r²SCAN with semicore states run on amorphous 1:3:6 indium-gallium-zinc oxide, O atom (bonded to 1 Ga and 2 Zn at 1.81 to 1.97 Å) (the higher in coupling of 2 such), pristine, quenched model 8 (remark: such values missed their lab check; a learned potential made the glass) finished: ¹⁷O QCC (C_Q) = 4.59 MHz
LAK on r²SCAN geometries run on amorphous In-Zn-O with In:Zn = 5:1, O atom (bonded to 3 In; 3.96 Å from the defect) at an O vacancy (charge +2; the missing O was bonded to 4 In; nearest metals In at 2.2 Å, In at 2.2 Å, In at 2.4 Å, In at 2.4 Å and In at 3.0 Å) (remark: such values missed their lab check; a learned potential made the glass) finished: ¹⁷O QCC (C_Q) = 5.45 MHz
harmonic transition-state theory on RPBE//rev-vdW-DF2 run on SiH3N(CH3)2(ads) → SiH2N(CH3)2(ads) + H(ads) on Si-terminated NbSi2(10-12), N(CH3)2-precovered at 3.9 nm⁻², surface cell area 1.53 nm² (remark: an adsorbed state may be short-lived; the layer rearranges into a higher form than its reference, and a lower one may exist; getting through the layer probably has a higher barrier; no saddle, as the path falls straight to the products; may be too fast, as any rise to the separated fragments isn't counted; the reactant is unbound in this method, so this means little) finished: log10(k_f/s⁻¹) at 200 °C = -0.2, log10(k_f/s⁻¹) at 300 °C = 1.5, log10(k_f/s⁻¹) at 400 °C = 2.7
optB88-vdW//rev-vdW-DF2 run on SiH3Br* → SiH3* + Br* on the Si/Ti-terminated C54-TiSi2(131) surface (lattice parameters a < b < c) (remark: the same calculation in rev-vdW-DF2 missed its lab check; the saddle has no imaginary mode on a rigid slab; it probably has a faster way to split; the saddle is mainly another motion than the bond's breaking) finished: forward activation barrier from the adsorbed reactant = 0.45 eV, E_TS relative to the gas-phase reactant = -1.16 eV